First-principles data

With r²SCAN+rVV10, we obtain for Dy2CF2 in P-3m1 (remark: 4f moments left out) a magnetic moment of 0.00 μB/atom.

With r2SCAN meta-GGA, we obtain for monoclinic BaY$_{4}$Si$_{5}$O$_{17}$ in #11 a magnetic moment of 0.00 μB/atom.